DFT results

BGaNP (P3m1); PET-OMat-S (machine-learned potential); enthalpy of formation -0.42 eV per atom